Computed values

| compound | symmetry | theory | remark | effective mass of electrons [mₑ] |
|---|---|---|---|---|
| Ca$_2$UAs$_2$O$_{10}$ | C2/m | PBEsol+U | doubtful | 8.39 |
| Cd$_2$HgMgTe$_4$ | Cm | GLLB-SC | - | 0.08 |